[binary-encounter-Bethe (BEB) theory on G0W0 levels//ωB97X-D3(BJ)] gaseous CrO2(NEtMe)2, name: bis(ethylmethylamido)dioxochromium (remark: not checked against measurements): electron-impact ionisation rate coefficient for Maxwellian electrons at kT = 2 eV = 7e-16 m³/s, electron-impact ionisation rate coefficient for Maxwellian electrons at kT = 3 eV = 5.4e-15 m³/s, electron-impact ionisation rate coefficient for Maxwellian electrons at kT = 5 eV = 3.5e-14 m³/s, electron-impact ionisation rate coefficient for Maxwellian electrons at kT = 10 eV = 1.9e-13 m³/s
[rev-vdW-DF2] β-Si3N4(0001) with NH2 and NH coverages of 6.0 and 6.0 nm⁻², band of the Si-N stretch of NH bonded to Hf and Si (mixed with the motion of the slab's own bonds; twist of NH2 bonded to Hf and Si; 2 modes per cell) at the reacting site before the step N-Hf(NH2)(NMe2)2* + NH3 → N-Hf(NH2)2(NMe2)* + HNMe2 (earlier: Hf(NMe2)4 binds at N-H and loses NMe2 as HNMe2, then NH3 replaces the grafted group's NMe2 with NH2, releasing HNMe2), 1.5 nm² cell: mean length of the bonds involved in the stretch = 1.711 angstrom
[r2SCAN+rVV10] short-circuited metal-insulator-metal stack (metal: Pt(111), insulator: wurtzite Al0.67Sc0.33N(0001)), 8 cation planes thick, ordered alloy with zigzag chains of the rarer cation, fcc Pt strained to fit the film, abrupt single-domain model, polarized from bottom to top, with one added N atom in the top electrode, one per 55 Å², neutral cell, planes counted from the interface that the polarization points away from (remark: not checked against measurements): DOS(EF) of cation plane 7 = 0.0056 per eV per cation, DOS(EF) of cation plane 8 = 0.016 per eV per cation
[harmonic transition-state theory on r2SCAN+rVV10//rev-vdW-DF2] the reaction (CH3)2NNH2* → N(CH3)2* + NH2* on Mo(110) precovered with 1.8 CH2CHCHCH2 per nm², 1.12 nm² cell (remark: the same calculation in rev-vdW-DF2 missed its lab check on clean surfaces' barriers; the layer has a lower arrangement that the search missed; may be too fast, as any rise to the separated fragments isn't counted): log10 of the rate constant of the forward reaction in s⁻¹ at 200 °C = 11.2, log10 of the rate constant of the forward reaction in s⁻¹ at 300 °C = 11.7, log10 of the rate constant of the forward reaction in s⁻¹ at 400 °C = 12.0
[r2SCAN+rVV10] a single Os adatom on Rh(110) (remark: this method missed its lab check on barriers; functionals disagree on its spin; the slab's magnetism may be an artefact): hopping barrier along the easiest diffusion direction = 0.585 eV, Ea for hopping along the second-fastest diffusion direction = 1.950 eV, activation barrier for atomic exchange between the adatom and the surface layer = 0.543 eV
[harmonic transition-state theory on r2SCAN+rVV10//rev-vdW-DF2] reaction Ir(C2H4)2(Cp)* → Ir(C2H4)2* + (Cp)* on Si-terminated IrSi(011) (axes b < a < c) (remark: the same calculation in rev-vdW-DF2 missed its lab check on barriers; the barrier may be far too high, as the path may not begin at the reactant's lowest pose; DFT didn't follow the whole path): log10 of the rate constant of the forward reaction in s⁻¹ at 200 °C = 2.6, log10 of the rate constant of the forward reaction in s⁻¹ at 300 °C = 4.6, log10 of the rate constant of the forward reaction in s⁻¹ at 400 °C = 6.0, log10 of the backward rate constant in site⁻¹ s⁻¹ at 300 °C and unit coverages = -9.5, log10 of the reactive sticking coefficient at 300 °C = 0.0
[RPBE] S at the Σ3 (112)[1-10] symmetric tilt grain boundary in bcc W, one solute atom per 0.74 nm² (remark: only its sign in r2SCAN was checked against measurements): solute-induced change in the work of separation per solute atom in the Rice-Wang model, lowest-energy site on either fracture surface (negative = embrittling) = -4.66 eV
[LAK on r2SCAN geometries] β-Ga2O3 (C2/m) containing Y_Ga defects at 6.3×10²⁰ cm⁻³ (1.67% of all Ga sites), periodic array of neutral dopants, site beside 6 O, at the undoped r2SCAN lattice, no spin-orbit coupling (remark: not checked against measurements): shift of the valence band maximum on doping, referenced to the host atomic cores = -0.007 eV, band-unfolding weight of the VBM state = 98 %, Y character of the VBM = 0.2 %, doping-induced conduction band edge shift (aligned at the host cores) = 0.063 eV, CBM spectral weight = 97 %, Y-projected weight of the conduction-band edge = 0.4 %
[DD-RSH-CAM] rutile MgF2, Au-on-Mg substitution (remark: spin-orbit coupling matters here, and is left out; less sure for a partly filled d or f shell; the carriers may be the host's own; a charge may not be stable; the host's gap may be too wide; this method missed its lab check): E(2+/+) - E_VBM = 3.48 eV, E_CBM - E(2+/+) = 10.74 eV
[r2SCAN+rVV10] polar orthorhombic (Pca21) ZrO2 with Si on 3.12% of the cation sites and Sn on 3.12% of the cation sites, stress-free, one quasi-random Zr30SiSnO64 cell, single domain, axis 1 the long one and 3 along the polarization as counted from fluorite (remark: not checked against measurements): elastic constant C44 = 78 GPa, elastic constant C55 = 65 GPa, elastic constant C66 = 106 GPa
[harmonic transition-state theory on r2SCAN+rVV10//rev-vdW-DF2] surface step Rh(CH2CHCH2)(CH2CHCH)(ads) → Rh(CH2CHCH2)(ads) + CH2CHCH(ads) on Al/Rh-terminated RhAl(110) with a preadsorbed I coverage of 3.0 nm⁻², 1.01 nm² cell (remark: the same calculation in rev-vdW-DF2 missed its lab check on clean surfaces' barriers; the barrier may be too high, as the path starts above the reactants' lowest state; the saddle has no imaginary mode on a rigid slab; the barrier may be too low, as DFT didn't follow the whole path): log10 of the rate constant of the forward reaction in s⁻¹ at 200 °C = -3.6, log10 of the rate constant of the forward reaction in s⁻¹ at 300 °C = -0.6, log10 of the rate constant of the forward reaction in s⁻¹ at 400 °C = 1.4, log10 of the backward rate constant in site⁻¹ s⁻¹ at 300 °C and unit coverages = 0.3
[r2SCAN+rVV10] one adsorbed Ta atom on a (0001)-oriented Co substrate compressed by 1.5% along both in-plane directions (remark: this method missed its lab check on metal adatoms): adatom binding energy relative to the free atom (negative = bound) = -6.566 eV
[r2SCAN meta-GGA] Ru diffusion in Cu (bulk) (remark: this method missed its lab check): diffusion activation energy Q, including any defect formation = 2.39 eV
[PBEsol on HSE06 geometries] monoclinic ZrO2 (P21/c), Ir on Zr's site, charge +3, spin 2, about C1 symmetry, nucleus: O with 1 Ir at 1.98 Å and 3 Zr at 2.21 to 2.46 Å, 1.98 Å from the atom with the most spin (remark: not a gapped ground state in this method): isotropic ¹⁷O hyperfine constant A_iso = -2.07 MHz, ¹⁷O dipolar hyperfine coupling T (A∥ = a_iso + 2T) = -2.93 MHz, ¹⁷O quadrupole coupling constant = -4.07 MHz, Voronoi spin population of the atom = 0.157 electrons
[LAK on r2SCAN geometries] amorphous InGaO_x (In/Ga = 2/1), O atom (bonded to 4 In; 2.41 Å from the defect) at interstitial H (charge +1; as a hydroxyl; nearest metals Ga at 2.2 Å, Ga at 2.5 Å, In at 2.7 Å, In at 2.8 Å and Ga at 2.8 Å) (remark: such values missed their lab check; a learned potential made the glass): electric quadrupole coupling constant C_Q of the O-17 nucleus = 2.45 MHz
[DFT (PBEsol)] clean Si(111)-2×2 with adatoms, band of the rock of AsH2 bonded to Si (one mode per cell) at the reacting site after the step AsH3(g) → AsH2* + H* (at an adatom and the nearest rest atom (bare Si and bare Si)), 1.5 nm² cell (remark: the product may have lower forms): harm. freq. = 568 cm^-1